{"compound": "La3CoIn3Ge2", "space_group": "P-62m", "method": "r2SCAN", "Drude plasma frequency [eV]": 1.91, "vF,rms [×10⁵ m/s]": 3.26, "ρ0λ product [×10⁻¹⁶ Ω m²]": 46.8, "smallest intraband plasma frequency [eV]": 1.79, "Drude plasma energy (maximum over directions) [eV]": 2.14, "ρλ along the most favorable axis [×10⁻¹⁶ Ω m²]": 37.1}
{"compound": "Au₄Pt₂Sr", "space_group": "I4/mmm", "method": "r2SCAN", "Drude plasma frequency [eV]": 4.27, "vF,rms [×10⁵ m/s]": 5.79, "ρ0λ product [×10⁻¹⁶ Ω m²]": 16.9, "smallest intraband plasma frequency [eV]": 3.09, "Drude plasma energy (maximum over directions) [eV]": 4.75, "ρλ along the most favorable axis [×10⁻¹⁶ Ω m²]": 14.1}
{"compound": "Co₃CrNi₂", "space_group": "C2/m", "method": "r2SCAN", "Drude plasma frequency [eV]": 4.33, "vF,rms [×10⁵ m/s]": 3.31, "ρ0λ product [×10⁻¹⁶ Ω m²]": 10.0, "smallest intraband plasma frequency [eV]": 3.55, "Drude plasma energy (maximum over directions) [eV]": 4.83, "ρλ along the most favorable axis [×10⁻¹⁶ Ω m²]": 8.15}
{"compound": "BaIn₂Pt₃", "space_group": "P6/mmm", "method": "r2SCAN", "Drude plasma frequency [eV]": 5.14, "vF,rms [×10⁵ m/s]": 8.90, "ρ0λ product [×10⁻¹⁶ Ω m²]": 17.5, "smallest intraband plasma frequency [eV]": 3.17, "Drude plasma energy (maximum over directions) [eV]": 7.68, "ρλ along the most favorable axis [×10⁻¹⁶ Ω m²]": 8.58}
{"compound": "Hg5TeSe4", "space_group": "P3m1", "method": "r2SCAN+rVV10", "Drude plasma frequency [eV]": 0.40, "vF,rms [×10⁵ m/s]": 2.30, "ρ0λ product [×10⁻¹⁶ Ω m²]": 871, "smallest intraband plasma frequency [eV]": 0.23, "Drude plasma energy (maximum over directions) [eV]": 0.46, "ρλ along the most favorable axis [×10⁻¹⁶ Ω m²]": 635}
{"compound": "Mg₂MnPt₃", "space_group": "Cmmm", "method": "r2SCAN", "Drude plasma frequency [eV]": 4.68, "vF,rms [×10⁵ m/s]": 7.66, "ρ0λ product [×10⁻¹⁶ Ω m²]": 18.0, "smallest intraband plasma frequency [eV]": 3.83, "Drude plasma energy (maximum over directions) [eV]": 5.74, "ρλ along the most favorable axis [×10⁻¹⁶ Ω m²]": 12.6}
{"compound": "AgAuSn₂Te₄", "space_group": "P2/m", "method": "r2SCAN+rVV10", "Drude plasma frequency [eV]": 4.82, "vF,rms [×10⁵ m/s]": 8.44, "ρ0λ product [×10⁻¹⁶ Ω m²]": 19.8, "smallest intraband plasma frequency [eV]": 4.69, "Drude plasma energy (maximum over directions) [eV]": 4.96, "ρλ along the most favorable axis [×10⁻¹⁶ Ω m²]": 18.9}
{"compound": "Cu₅Ga₂Y", "space_group": "Immm", "method": "r2SCAN", "Drude plasma frequency [eV]": 5.80, "vF,rms [×10⁵ m/s]": 7.16, "ρ0λ product [×10⁻¹⁶ Ω m²]": 10.9, "smallest intraband plasma frequency [eV]": 5.41, "Drude plasma energy (maximum over directions) [eV]": 6.47, "ρλ along the most favorable axis [×10⁻¹⁶ Ω m²]": 8.88}